formula, space group, theory, V/N [Å³/atom]
Mg2BeO3, C2/c, r2SCAN meta-GGA, 9.8